optB88-vdW run on LaYAg2Te4 [P2_1] (remark: doubtful: it includes the strain energy of another functional's geometry) finished: mixing enthalpy with respect to P212121 YAgTe2 and P212121 LaAgTe2 = 3.084 meV atom⁻¹